| compound | symmetry | case | functional | mean distance to the nearest neighbour [Å] | shortest distance from Cu to its first shell of neighbours [Å] | longest distance from Cu to its first shell of neighbours [Å] |
|---|---|---|---|---|---|---|
| Cu2CdSiSe4 | I-4, tetragonal | +1.5% uniaxial strain along [001], other dimensions held | GGA-PBEsol | 2.389 | 2.397 | 2.433 |